Computed values

monoclinic barium tin phosphide Ba<sub>3</sub>Sn<sub>2</sub>P<sub>4</sub> in C2/c by r2SCAN+rVV10 → energy separation between the two highest valence bands 0.28 eV
cubic Na<sub>3</sub>SeF in Pm-3m by DFT (r2SCAN) → energy separation between the two highest valence bands 0.53 eV
triclinic C<sub>8</sub>H<sub>14</sub>Cl<sub>2</sub>N<sub>10</sub> in P-1 by r2SCAN+rVV10 → energy separation between the two highest valence bands 0.51 eV
C7H5Br2NO2 in P-1 by r2SCAN+rVV10 → energy separation between the two highest valence bands 0.00 eV
monoclinic GeClF<sub>3</sub> in P2<sub>1</sub> by r2SCAN+rVV10 → energy separation between the two highest valence bands 0.00 eV
trigonal cesium mercury scandium chloride CsHgScCl<sub>6</sub> in P312 by r2SCAN+rVV10 → energy separation between the two highest valence bands 0.00 eV
Mg4Se3S in R3m by r2SCAN+rVV10 → energy separation between the two highest valence bands 0.00 eV
triclinic C<sub>22</sub>H<sub>26</sub>CdCl<sub>2</sub>N<sub>6</sub>O<sub>12</sub> in P-1 by r2SCAN+rVV10 → energy separation between the two highest valence bands 0.01 eV
La4Al6O15 in C2/c by DFT (r2SCAN) → energy separation between the two highest valence bands 0.00 eV
C11H12N4O in P-1 by r2SCAN+rVV10 → energy separation between the two highest valence bands 0.34 eV
TlUSbO6 in Imma by DFT (r2SCAN) → energy separation between the two highest valence bands 0.03 eV
rhombohedral RbZn<sub>2</sub>(BO<sub>3</sub>)Cl<sub>2</sub> in R32 by DFT (r2SCAN) → energy separation between the two highest valence bands 0.40 eV